Computed values

Calculations on the aqueous conversion of [Zr(C4H4O6)(OH)(H2O)4]⁺ (distorted pentagonal bipyramidal, singlet, ligand bound by 1 alcohol O and 1 carboxyl O, protonated at alcohol O and carboxyl O) to [Zr(C4H4O6)(OH)(H2O)3]⁺ (capped trigonal prismatic, singlet, ligand bound by 1 alcohol OH and 2 carboxyl O, protonated at alcohol O and coordinated alcohol O) (balanced by liquid water; ligand, in any protonation state: L-tartrate) with LC-ωPBE-D3(BJ)/SMD//B3LYP-D4 with no outer waters (remark: not checked against measurements) yield a standard Gibbs energy change at 25 °C of 2.7 kJ/mol.
Calculations on the aqueous conversion of [Ba(NO3)(H2O)8]⁺ (capped square antiprismatic, singlet, ligand bound by 1 O) to [Ba(NO3)(H2O)7]⁺ (capped square antiprismatic, singlet, ligand bound by 2 O) (balanced by liquid water; ligand, in any protonation state: nitrate) with r2SCAN-D4/SMD//B3LYP-D4 with no outer waters (remark: not checked against measurements) yield a standard Gibbs energy change at 25 °C of -11.0 kJ/mol.
With ωB97M-V/SMD//B3LYP-D4 with no outer waters, we obtain for the aqueous conversion of [Bi(NH2OH)(OH)(H2O)6]²⁺ (distorted dodecahedral, singlet, ligand bound by 1 amine N, protonated at O on N) to [Bi(NH2OH)(OH)(H2O)4]²⁺ (octahedral, singlet, ligand bound by 1 O on N, protonated at amine N) (balanced by liquid water; ligand, in any protonation state: hydroxylamine) (remark: not checked against measurements) a standard Gibbs energy change at 25 °C of -20.3 kJ/mol.
Calculations on the aqueous conversion of [VO2(C2H5NO2)2(H2O)]⁺ (trigonal bipyramidal, singlet, ligand bound by 2 carboxyl O, protonated at amine N ×2) to [VO(C2H5NO2)2(OH)2(H2O)]⁺ (octahedral, singlet, ligand bound by 2 carboxyl O, protonated at amine N ×2) (balanced by liquid water; ligand, in any protonation state: glycinate) with ωB97M-V/SMD//B3LYP-D4 with 12 explicit outer waters and a learned potential's vibrations (remark: not checked against measurements; unsure by about 10 kJ/mol) yield a standard Gibbs energy change at 25 °C of 8.0 kJ/mol.